Calculated properties

Q: What does hybrid DFT (HSE06) give for the Ga2Au3Pd3 (10-10) surface in P-62m, hexagonal (18.3 Å thin film)?
A: The WF is 4.77 eV.

Q: What does TM give for the (0001) surface of PtAu2 in P-3m1 (14.1 Å film)?
A: The WF is 5.32 eV.

Q: What does DFT-LDA give for the SnAg (100) surface in I4/m, tetragonal (10.6 Å thin film)?
A: The WF is 4.41 eV.

Q: What does hybrid DFT (HSE06) give for the In4ScY3 (110) surface in P4/mmm, tetragonal (12.9 Å thin film)?
A: The WF is 3.73 eV.

Task: estimate the DFT (PBEsol) result for the BiAuSr (11-20) surface in P6_3mc, hexagonal (12.1 Å thin film).
Answer: WF 3.59 eV

Task: estimate the DFT (r2SCAN) result for the (11-20) surface of LaZnAsN in R3m (5.9 Å film).
Answer: WF 3.94 eV

Q: What does DFT (PBEsol) give for the (010) surface of Au3O4 in P21/c (13.6 Å film)?
A: The WF is 6.50 eV.

Q: What does DFT (PBEsol) give for the Sn2Pd6Si (10-10) surface in P-62m, hexagonal (6.0 Å thin film)?
A: The WF is 4.64 eV.

Q: What does DFT (PBEsol) give for the (010) surface of HfPtSi in P21/m (5.8 Å film)?
A: The WF is 4.52 eV.

Q: What does DFT (PBEsol) give for the (100) surface of CaP3 in C2/m (7.9 Å film)?
A: The WF is 4.13 eV.

Q: What does DFT-LDA give for the (0001) surface of Ni3Sn-type La3Al in P63/mmc (5.4 Å film)?
A: The WF is 3.32 eV.

Task: estimate the hybrid DFT (HSE06) result for the FeTa (110) surface in Pm-3m, cubic (6.4 Å thin film) (remark: doubtful).
Answer: WF 4.45 eV

Q: What does DFT (PBEsol) give for the AlPd2Sr (10-10) surface in P6_3/mmc, hexagonal (7.5 Å thin film)?
A: The WF is 3.29 eV.

Task: estimate the DFT (PBEsol) result for the Bi2AuSr (100) surface in P4/nmm, tetragonal (4.7 Å thin film).
Answer: WF 3.57 eV

Q: What does DFT (r2SCAN) give for the CoRh2Mo (100) surface in I4/mmm, tetragonal (7.5 Å thin film)?
A: The WF is 4.68 eV.

Task: estimate the r2SCAN+D3(BJ) result for a sheet of Pt2SnTaSe8 in Pm, monoclinic (1-layer-thick film).
Answer: WF 5.07 eV